Computed values

PBEsol run on PbHg3S2Se2 (Cmm2) (remark: doubtful: two programs disagree under PBEsol) finished: 589 nm extinction coefficient = 1.284
PBEsol run on ZGP (Fdd2) (remark: doubtful: two programs disagree under PBEsol) finished: 589 nm extinction coefficient = 0.993
r2SCAN run on chromium arsenide (I41md) (remark: doubtful: two programs disagree under PBEsol) finished: 589 nm extinction coefficient = 2.151
r2SCAN run on Ag4C4N4Te3S (Pm), (001) in-plane biaxial strain of +3% (remark: doubtful) finished: 589 nm extinction coefficient = 0.031
PBEsol run on Hg3S2Se (P-4m2) (remark: doubtful: two programs disagree under PBEsol) finished: 589 nm extinction coefficient = 1.046
r2SCAN run on TlMg5Ag4 (P4/mmm), (001) in-plane biaxial strain of +4.5% (remark: doubtful) finished: 589 nm extinction coefficient = 4.721
HSE06 run on VSn2Ga3Ca3O14 (P321) (remark: doubtful) finished: 589 nm extinction coefficient = 0.000
HSE06 run on LuYN2 (P-3m1), at p = 8 GPa (remark: doubtful) finished: 589 nm extinction coefficient = 0.943
PBEsol run on 4H-germanium, applied [11-20]–[1-100] shear of +3% finished: 589 nm extinction coefficient = 1.952, optical constant n at 193 nm = 0.795, 193 nm extinction coefficient = 2.555; vs experiment: unstrained Ge (diamond, Fd-3m): refractive index 4 (298 K)
r2SCAN run on MnCd3S3Se (P4/mmm) (remark: not the ground state; doubtful) finished: 589 nm extinction coefficient = 0.075
r2SCAN run on W2RuCo3 (R-3m) (remark: doubtful: two programs disagree under PBEsol) finished: 589 nm extinction coefficient = 4.288, 193 nm extinction coefficient = 2.514
PBEsol run on Ag3CuS2 (I41/a), +1.6% biaxial strain in the (001) plane (remark: doubtful: two programs disagree under PBEsol) finished: 589 nm extinction coefficient = 1.270
HSE06 run on TlSnAgS3 (Cmcm), under biaxial strain of +1.6% in the (001) plane, other dimensions fixed (remark: doubtful) finished: 589 nm extinction coefficient = 0.465
PBEsol run on ScLu3Sb4 (Pm-3m), under uniaxial strain of +1.5% in the [111] direction (remark: doubtful) finished: 589 nm extinction coefficient = 2.202
PBEsol run on V2CoSi2 (P4/mbm) (remark: doubtful: two programs disagree under PBEsol) finished: 589 nm extinction coefficient = 3.330
rev-vdW-DF2 run on P4Se2S3 (C2/c), in the unit cell of As4Se2S3 (remark: doubtful) finished: 589 nm extinction coefficient = 1.010
HSE06 run on M'-LuTaO4 (P2/c), -1.5% biaxial strain in the (010) plane finished: 589 nm extinction coefficient = 0.000
v2-sregTM run on Ge2Sn2STe3 (P4mm) (remark: doubtful) finished: 589 nm extinction coefficient = 4.505
r2SCAN run on CoCu2I4 (Fmm2) (remark: doubtful: two programs disagree under PBEsol) finished: 589 nm extinction coefficient = 0.559
PBEsol run on Sr2Ca2AsBiO (I4mm), (110) in-plane biaxial strain of +1.5% (remark: doubtful) finished: 589 nm extinction coefficient = 0.929
MN15-L run on CdLi4N2 (C2/m), under biaxial strain of +2.4% in the (0001) plane, other dimensions fixed (remark: doubtful) finished: 589 nm extinction coefficient = 0.370
HSE06 run on Pb2Sn2STe3 (P4mm) (remark: doubtful) finished: 589 nm extinction coefficient = 3.368
r2SCAN run on TaP (I41md), +3% biaxial strain in the (100) plane (remark: doubtful: two programs disagree under PBEsol) finished: 589 nm extinction coefficient = 2.336
B3PW91 run on GeAsS3 (C2/m) (remark: doubtful) finished: 589 nm extinction coefficient = 0.000
v2-sregTM run on Al8Ni2PtIrW4 (Fmm2) (remark: doubtful) finished: 589 nm extinction coefficient = 3.338